Simulation summary

crystal, case, theory, remark, conduction band edge difference (PtS₂ minus polar layer) [eV], EC of PtS₂ relative to E_vac on the polar-layer side of the stack [eV]
monolayer PtS2 on a polar monolayer of CuBiP2S6, "√3×√3 on 1×1 cells, rotated by 30°, the polar layer strained to fit, the polar layer's dipole towards PtS2, which lies on its side with the Cu", rev-vdW-DF2, not checked against measurements, -0.800, -4.907